First-principles data

crystal & space group & method & result & experiment \\
\hline
Li$_{4}$In & I4/m & r²SCAN & ρ$_{calc}$ 2.53 g/cm³; energy above the convex hull of competing phases 9 meV/atom; cohesion energy 1.99 eV per atom; D(E$_{F}$) 0.32 per eV per atom & - \\
K$_{2}$CdPb & Cmcm & r²SCAN+rVV10 & ρ$_{calc}$ 4.39 g/cm³; energy above the convex hull of competing phases -26 meV/atom; cohesion energy 1.82 eV per atom & - \\
La$_{2}$Pd$_{3}$Si$_{5}$ & Ibam & r²SCAN & ρ$_{calc}$ 6.77 g/cm³; energy above the convex hull of competing phases -34 meV/atom; cohesion energy 5.22 eV per atom; D(E$_{F}$) 0.26 per eV per atom & - \\
Cu$_{3}$Au$_{3}$Si & R-3m & r²SCAN & ρ$_{calc}$ 13.05 g/cm³; energy above the convex hull of competing phases 96 meV/atom; cohesion energy 3.75 eV per atom; D(E$_{F}$) 0.37 per eV per atom & - \\
UNb$_{2}$B$_{6}$ & P6/mmm & GGA-PBE & ρ$_{calc}$ 9.13 g/cm³; energy above the convex hull of competing phases -68 meV/atom; cohesion energy 7.17 eV per atom; D(E$_{F}$) 0.52 per eV per atom & - \\
TlCrCl$_{3}$ & I4/m & GGA-PBE & ρ$_{calc}$ 4.31 g/cm³; energy above the convex hull of competing phases 11 meV/atom; cohesion energy 3.12 eV per atom & - \\
La$_{2}$Ni$_{6}$Zn$_{9}$Al$_{2}$ & R-3m & r²SCAN & ρ$_{calc}$ 7.42 g/cm³; cohesion energy 3.22 eV per atom; D(E$_{F}$) 0.658 per eV per atom & - \\
NaMnCrS4 & Imma & GGA-PBE & ρ$_{calc}$ 3.09 g/cm³; energy above the convex hull of competing phases 86 meV/atom; cohesion energy 3.76 eV per atom & - \\
BaFe(SO$_{4}$)$_{2}$ & R-3 & r²SCAN+U & ρ$_{calc}$ 4.13 g/cm³; energy above the convex hull of competing phases 16 meV/atom & - \\
ZrBe$_{2}$ & Imma & r²SCAN & ρ$_{calc}$ 4.42 g/cm³; energy above the convex hull of competing phases 48 meV/atom; cohesion energy 4.59 eV per atom; D(E$_{F}$) 0.63 per eV per atom & ZrBe2 (P6/mmm): density = 4.429 g/cm³ (X-ray density) \\
LiFeF4 & P-421m & r²SCAN+U & ρ$_{calc}$ 3.56 g/cm³; energy above the convex hull of competing phases -4 meV/atom & - \\
YNi$_{4}$B & P6/mmm & GGA-PBEsol & ρ$_{calc}$ 7.73 g/cm³; D(E$_{F}$) 0.39 per eV per atom & - \\
HfIr$_{3}$ & P6$_{3}$/mmc & r²SCAN & ρ$_{calc}$ 20.42 g/cm³; energy above the convex hull of competing phases 41 meV/atom; cohesion energy 7.74 eV per atom; D(E$_{F}$) 0.68 per eV per atom & - \\
RbCoI3 & Pm-3m & r²SCAN+rVV10 & ρ$_{calc}$ 5.01 g/cm³; energy above the convex hull of competing phases 132 meV/atom; cohesion energy 2.76 eV per atom & - \\
Cr3GeN & P-421m & GGA-PBEsol & ρ$_{calc}$ 7.45 g/cm³; D(E$_{F}$) 0.78 per eV per atom & - \\
K$_{2}$Cr$_{2}$O$_{5}$ & C2/m & r²SCAN+U & ρ$_{calc}$ 3.33 g/cm³; energy above the convex hull of competing phases 122 meV/atom & - \\
YAlO & P4/nmm & GGA-PBE & ρ$_{calc}$ 3.71 g/cm³; energy above the convex hull of competing phases 182 meV/atom; cohesion energy 5.58 eV per atom; D(E$_{F}$) 0.38 per eV per atom & - \\
NdRuSi & P4/nmm & GGA-PBE & ρ$_{calc}$ 7.29 g/cm³; energy above the convex hull of competing phases -35 meV/atom; D(E$_{F}$) 0.70 per eV per atom & - \\
spinel magnesium cobaltite & - & r²SCAN+U & ρ$_{calc}$ 5.18 g/cm³; energy above the convex hull of competing phases -21 meV/atom & - \\
Ag2HgSnS4 & I-42m & GGA-PBE & ρ$_{calc}$ 5.42 g/cm³; energy above the convex hull of competing phases -12 meV/atom; cohesion energy 2.81 eV per atom; D(E$_{F}$) 0.005 per eV per atom & Ag2HgSnS4 (orthorhombic): density = 5.774 g/cm³ (calculated from lattice parameters, X-ray) \\
RbRuO$_{4}$ & Pnma & r²SCAN & ρ$_{calc}$ 3.87 g/cm³; energy above the convex hull of competing phases -11 meV/atom; cohesion energy 4.29 eV per atom & - \\
iron(II) oxide (FeO) & Immm & r²SCAN+U+rVV10 & ρ$_{calc}$ 5.90 g/cm³; energy above the convex hull of competing phases 18 meV/atom & FeO (Fm-3m): density = 5870 kg/m³ \\
UGeTe & I4/mmm & r²SCAN & ρ$_{calc}$ 9.48 g/cm³; energy above the convex hull of competing phases 38 meV/atom; cohesion energy 4.63 eV per atom; D(E$_{F}$) 0.88 per eV per atom & density = 9.81 g/cm³ (tetragonal, X-ray density) \\
Cu2CoO3 & Pmmn & r²SCAN+U & ρ$_{calc}$ 6.38 g/cm³; energy above the convex hull of competing phases 43 meV/atom & - \\